OsLi2Cl6 (R-3, No. 148), Al_Os, on 1 of 4 sublattice sites by r²SCAN+D3(BJ) -> lattice constant a 6.164 Å, lattice constant c 17.10 Å, mean distance from the doped site to its 6 nearest neighbours 2.334 Å, change in volume per atom 0.036 %